TlAl2AsO6 in P312 by r2SCAN+rVV10 → volume 13.7 Å³ per atom
RbHgCl3 in Pm-3m by r²SCAN → density 4.41 g/cm³, energy above competing phases 39 meV/atom, cohesive energy 2.39 eV/atom, states at Fermi level 0.03 per eV per atom
InAl2P3 in Cmc21 by HSE → calculated band gap 2.54 eV
Ta6Cu5Al5Si2 in C2/m by GGA-PBE → calculated band gap 0.00 eV
NaTiV2O6 in C2/m by r2SCAN+U → energy of formation -2.67 eV per atom
Rb2MnPdF6 in Fm-3m by r2SCAN+U → volume 15.8 Å³ per atom
CsMn4AsSe3 in Amm2 by HSE → calculated band gap 2.52 eV
KLaAlF7 in P21/c, NM calculation by r2SCANh → energy of formation -4.02 eV per atom